First-principles data

* triclinic Ge2 Si2 Sn1 [P1, No. 1]: PET-OMat-S (machine-learned potential) B_0 60 GPa
* trigonal Ag2 K1 Rb1 Te2 [P-3m1, No. 164]: GGA-PBEsol B_0 27 GPa
* Ra2Na3AgSi2S8 [P2]: PET-MAD-S 1.6 (machine-learned potential) B_0 39 GPa
* monoclinic As3 P2 Sb1 Sc6 [C2/m, No. 12]: PET-OMat-S (machine-learned potential) B_0 82 GPa
* tetragonal Co2 Fe3 Ni2 Pt7 [P4/mmm, No. 123]: PET-OMat-S (machine-learned potential) B_0 167 GPa
* Sc3As2S [C2/m]: PET-MAD-S 1.6 (machine-learned potential) B_0 85 GPa
* tetragonal In4 Mn1 Rh5 [P4/mmm, No. 123]: MACE-MPA-0 (machine-learned potential) B_0 150 GPa
* LiRuO3 [R3c]: MACE-MPA-0 (machine-learned potential) B_0 144 GPa
* orthorhombic Fe1 N1 Ti3 [Cmcm, No. 63]: GGA-PBEsol B_0 205 GPa
* Zr3TiVAg [I4/mmm]: SevenNet-0 (machine-learned potential) B_0 111 GPa
* triclinic Ge1 N16 Si6 Sn5 [P1, No. 1]: GGA-PBEsol B_0 148 GPa
* orthorhombic Al8 Co3 Cu4 Rh1 [Imm2, No. 44]: PET-OMat-S (machine-learned potential) B_0 144 GPa
* tetragonal Al2 Ga5 Sb7 [I-4m2, No. 119]: GGA-PBEsol B_0 52 GPa
* triclinic Fe1 Mn10 Os1 [P1, No. 1]: GGA-PBEsol B_0 321 GPa
* monoclinic Ca2 Mn1 O16 Re3 [Cm, No. 8]: rVV10 B_0 24 GPa
* cubic Ba1 F6 Rb1 Rh1 [F-43m, No. 216]: GGA-PBEsol B_0 41 GPa
* tetragonal La1 Nb1 O1 P1 [P4/nmm, No. 129]: GGA-PBEsol B_0 101 GPa
* monoclinic Br2 Cl1 Rb1 Tl2 [Cm, No. 8]: GGA-PBEsol B_0 19 GPa
* monoclinic Cd2 Hg2 S1 Te3 [Cm, No. 8]: GGA-PBEsol B_0 44 GPa
* tetragonal Ga1 In3 N4 [I-42m, No. 121]: r²SCAN B_0 151 GPa
* tetragonal Ba1 Ca3 Se4 [P4/mmm, No. 123]: MACE-MPA-0 (machine-learned potential) B_0 43 GPa
* orthorhombic N2 O1 Ta1 Y1 [Pmc2_1, No. 26]: GGA-PBEsol B_0 217 GPa
* tetragonal La1 Ni1 Sc2 [P4/mmm, No. 123]: GGA-PBEsol B_0 60 GPa
* Ge5Si7 [Pmm2]: GFN1-xTB (tight binding) B_0 78 GPa